Computed values

According to PET-MAD-S 1.6 (machine-learned potential), In3Ga3AlSb7 [R3m] has a heat of formation of -0.22 eV/atom.

According to GGA-PBEsol, SrCa2Ga [P4mm] has a heat of formation of -0.21 eV/atom.

At the GGA-PBEsol level, AgBaF3 [Pm-3m] shows a heat of formation of -2.34 eV/atom.

According to GGA-PBEsol, ZnTl2SnAs4 [I-42m] has a heat of formation of 0.01 eV/atom.

According to N12, Ca2CuAuZn4Sn2 [Amm2] (remark: doubtful: it relaxed to a cell whose proportions differ from the given one's by over 8%) has a heat of formation of -0.26 eV/atom.

At the r²SCAN level, CoCuGa2 [I-4m2] shows a heat of formation of -0.07 eV/atom.

At the GGA-PBEsol level, ZrTaAlC [P-3m1] shows a heat of formation of -0.63 eV/atom.

According to r²SCAN, Au2AgCoIn2 [P-4m2] (remark: not the ground state) has a heat of formation of 0.02 eV/atom.

At the GGA-PBEsol level, NiSi2 [Cmce] shows a heat of formation of -0.42 eV/atom. Measurements on NiSi2 (Fm-3m) find a formation enthalpy of -87.7 kJ/mol.

According to r²SCAN, AgAuIn2S4 [I-4] has a heat of formation of -0.50 eV/atom.

According to HSE06, In2Al2PSb2As [C2] has a heat of formation of -0.35 eV/atom.

According to r²SCAN, Pd2AuSn2 [P3m1] has a heat of formation of -0.36 eV/atom.

According to LDA, Be2CdZnSe2S2 [C2] (remark: doubtful: it includes the strain energy of another functional's geometry) has a heat of formation of -0.79 eV/atom.

At the GGA-PBEsol level, TaWNbRu [F-43m] shows a heat of formation of -0.11 eV/atom.

At the LDA level, CaSc2Pd3 [P4/mmm] shows a heat of formation of -0.85 eV/atom.

At the r²SCAN+rVV10 level, YHBr2 [P63/mmc] shows a heat of formation of -1.92 eV/atom.

At the rVV10 level, ZrMoSe2Te2 [P3m1] shows a heat of formation of -0.58 eV/atom.

According to r²SCAN, Ba2InPO6 [Fm-3m] has a heat of formation of -2.43 eV/atom.

At the PBEsol+D3(BJ) level, CaCu4Sn [F-43m] shows a heat of formation of -0.27 eV/atom.

According to MACE-MPA-0 (machine-learned potential), Zr2Ti2CoIrSi4 [C222] has a heat of formation of -0.78 eV/atom.

At the r²SCAN level, CrCu3As2 [P-4m2] shows a heat of formation of -0.02 eV/atom.

At the PET-MAD-S 1.6 (machine-learned potential) level, InGa2P2As [I-4m2] shows a heat of formation of -0.43 eV/atom.

At the r²SCAN+rVV10+SOC level, Ca2IrZn6 [P-3m1] shows a heat of formation of -0.31 eV/atom.

At the LDA level, MgHg3S2Se2 [R3m] (remark: doubtful: it includes the strain energy of another functional's geometry) shows a heat of formation of -0.40 eV/atom.